Computed values

| formula | symmetry | system | theory | remark | result |
|---|---|---|---|---|---|
| chromium disilicide | P6222, No. 180 | C40 structure, (11-21)[1-100] shear, all other stress components relaxed | PBEsol | the same calculation in r2SCAN missed its lab check | ideal shear strength (first maximum of the true stress) 24.4 GPa |
| NbN | Fm-3m | under a constant hydrostatic tension of 2 GPa, in shear on (110) along [1-10], other stresses relaxed, stress and strain counted from the hydrostatic state | RPBE | not checked against measurements; in r2SCAN the structure is unstable, or nearly so, even before it's strained; earlier instabilities weren't tested | ideal shear strength (first maximum of the true stress) 20.6 GPa; engineering shear strain γ at the ideal shear strength 17.5 % |
| gallium nitride | F-43m, No. 216 | sheared along [1-10] on (111), cell otherwise free to relax | RPBE | the same calculation in r2SCAN missed its lab check | ideal shear strength (first maximum of the true stress) 16.4 GPa |
| Ni3Sn4 | C2/m | Ni3Sn4-type structure, axes b < c < a, β = 105°, in shear on (001) along [010], other stresses relaxed | PBEsol | the same calculation in r2SCAN missed its lab check | ideal shear strength (first maximum of the true stress) 9.39 GPa |